Computed values

Task: estimate the DFT (r2SCAN) result for TiNb5 (C2/m).
Answer: calculated band-gap energy 0.00 eV

Q: What does r2SCAN+U give for RaCu(AsO4)F (P2_12_12_1)?
A: The calculated band-gap energy is 2.25 eV.

Q: What does r2SCAN+D4 give for Er4Sb3Te (Pmmm) (remark: 4f levels left out)?
A: The calculated band-gap energy is 0.00 eV.

Q: What does hybrid DFT (HSE06) give for Y4NiMn3O12 (P-1)?
A: The calculated band-gap energy is 1.44 eV.